Simulation summary

Q: What does PET-OMAD-S (machine-learned potential) give for trigonal Ge5Si10C [P3m1, trigonal] (+2% biaxial strain parallel to (0001))?
A: The E_strained − E_unstrained is 9.103 meV/atom and the mean in-plane normal stress in the tension-positive convention is 3.563 GPa.